Simulation summary

According to MACE-MPA-0 (machine-learned potential), ordered Zr0.5Ti0.5Si (No. 11) (biaxially strained by +1% in the (010) plane) has a strain energy of 2.802 meV/atom and an avg. in-plane stress (+ = tension) of 2.723 GPa. According to DFT (PBEsol), La2O2Se (No. 164) (biaxially strained by +1% in the (10-10) plane) has a lowest zone-centre optic mode frequency (negative when imaginary) of 101.7 cm^-1, a one-third of the trace of the high-frequency dielectric tensor of 5.736 and a direction-averaged n(0) of 2.395.